DFT results

Sc2S3 (space group Fddd), Te atom occupying a S lattice site (site 1 of 2), substituted fraction x = 1/24 by hybrid DFT (HSE06) → calculated largest eigenvalue gap in the neighborhood of the Fermi level 1.616 eV, calculated energy gap between occupied and unoccupied states 1.616 eV [experiment: undoped Sc2S3 (Fddd): band gap = 2.8 eV]
AuCuSn2 (space group P1), Ge atom occupying a Sn lattice site (site 3 of 6), substituted fraction x = 1/12 by DFT (r2SCAN) → DOS within ~0.4 eV of E_F 0.354 states/eV per atom
CoPTe (space group P21/c), (010) surface, 5.8 Å film by DFT (r2SCAN) → electron affinity 4.76 eV
SrCa2Ga2 (space group P4/mbm), K atom occupying a Sr lattice site, substituted fraction x = 1/6 by DFT (r2SCAN) → energy of substitution 0.79 eV
Cu2VSeS3 (space group Cm) by MS0 → DOS within ~0.4 eV of E_F 0.581 states/eV per atom
FrNbF6 (space group R-3) by hybrid DFT (HSE06) → calculated lowest direct bandgap 7.635 eV
Mg2NiTe3 (space group P6322) by DFT (PBEsol) (remark: not the ground state; doubtful) → average volume per atom 23.0 Å³ per atom
YCu4As2 (space group P42/mnm), (100) surface, 3.7 Å film by DFT (PBEsol) → work function Φ 4.33 eV
InCrGaF6 (space group C2), neutral vacancy on the F sublattice (site 1 of 3), 27-atom cell, chemical potentials of the pure elements by r²SCAN+rVV10 (remark: doubtful: it includes the strain energy of another functional's geometry) → energy of formation 4.31 eV
ZrTi3O8 (space group P-4m2), neutral Ti vacancy (site 1 of 2), 48-atom cell by DSH → calculated energy gap between occupied and unoccupied states 1.450 eV, net spin magnetic moment per cell 4 Bohr magnetons, maximum atom-resolved spin moment 0.866 Bohr magnetons
Co3NiCu3 (space group Imm2) by DFT (PBEsol) → net magnetization 0.76 μB per atom
Cd5HgTe6 (space group R3), neutral vacancy on the Te sublattice (site 4 of 4), supercell of 24 atoms by DFT (PBEsol) → calculated largest eigenvalue gap in the neighborhood of the Fermi level 0.769 eV, calculated energy gap between occupied and unoccupied states 0.769 eV
InAl3P2As2 (space group R3m), (11-20)-oriented surface, d_slab = 8.0 Å by hybrid DFT (HSE06) → E_surf 0.77 J/m2
As4Se3 (space group R-3m), Pb atom occupying an As lattice site (3-fold site), substituted fraction x = 1/28 by r²SCAN+D3(BJ) → calculated energy gap between occupied and unoccupied states 0.000 eV
Ca3MgPd8 (space group R3m) by DFT (r2SCAN) → lattice parameter a 5.377 angstrom, lattice constant c 26.36 angstrom
Ru3Ir2NiAl2 (space group P4/mmm), (110)-oriented surface, d_slab = 3.9 Å by r²SCAN+rVV10 → E_surf 3.02 J/m2
RhSn4 (space group C2/m), neutral Rh vacancy, 30-atom cell by DFT (r2SCAN) → DOS within ~0.4 eV of E_F 0.406 states/eV per atom
Nb4AlGeC2 (space group P-6m2), Bi substituting for Ge, 11.1% Bi by DFT (r2SCAN) → DOS within ~0.4 eV of E_F 0.406 states/eV per atom
RbGaPH (space group P3m1) by PET-MAD-S 1.6 (machine-learned potential) → VRH shear modulus G 26.64 GPa, E_VRH 65.73 GPa, elastic constant C11 97.90 GPa, elastic constant C12 23.70 GPa, elastic constant C13 23.77 GPa, elastic constant C33 50.03 GPa
TlCuHfSe3 (space group Cmcm), neutral Hf interstitial, 36-atom cell by optB88-vdW → calculated largest eigenvalue gap in the neighborhood of the Fermi level 0.620 eV, calculated energy gap between occupied and unoccupied states 0.000 eV
InAl2B2As5 (space group Cm), (010) surface, 5.6 Å film by SevenNet-0+D3(BJ) (machine-learned potential) → E_surf 0.70 J/m2
Nb4W3 (space group R-3m), (0001)-oriented surface, d_slab = 13.0 Å by WC → work function Φ 3.77 eV
FeSi (space group Pm-3m), Sb atom occupying a Si lattice site, substituted fraction x = 1/16 by AM05 → DOS within ~0.4 eV of E_F 0.654 states/eV per atom
Co3Ni2Cu5 (space group P3m1) by HSEsol → DOS within ~0.4 eV of E_F 0.399 states/eV per atom, spin polarisation in the vicinity of the Fermi level -42.98 %, maximum atom-resolved spin moment 2.142 Bohr magnetons
full-Heusler Sr2AuBi, (110)-oriented surface, d_slab = 13.9 Å by DFT (r2SCAN) → electron affinity 2.86 eV
YInGeS4 (space group P21), neutral In vacancy, 28-atom cell, from the pure elements by DFT (PBEsol) → energy of formation 1.06 eV
CaRhSb2 (space group P4/nmm) by BLYP (remark: doubtful) → DOS within ~0.2 eV of E_F 0.766 states/eV per atom
Ca2YCu4Ge4 (space group C2/m), Sr atom occupying a Ca lattice site, substituted fraction x = 1/6 by DFT (r2SCAN) → DOS within ~0.4 eV of E_F 0.393 states/eV per atom
D03-ordered Fe3Al, Ga atom occupying a Fe lattice site (next to 8 Fe), Ga doping level: 16.7% by DFT (r2SCAN) (remark: doubtful: the cells may differ in a second way, such as a distortion that only some of them made, so their differences needn't come from the stated change) → average distance from the dopant site to its 8 nearest neighbors 2.552 angstrom, ΔV_atom/V_atom 3.820 %
RbLiSnF6 (space group P312), (11-20)-oriented surface, d_slab = 8.1 Å by hybrid DFT (HSE06) → E_surf 0.66 J/m2
ScZnSn (space group Pnma), neutral antisite Zn on the Sn sublattice, supercell of 24 atoms by r²SCAN+SOC → DOS within ~0.4 eV of E_F 0.508 states/eV per atom
Ba2AgAuAs2 (space group P-6m2), (11-20)-oriented surface, d_slab = 6.8 Å by DFT (PBEsol) → DOS within ~0.2 eV of E_F 0.269 states/eV per atom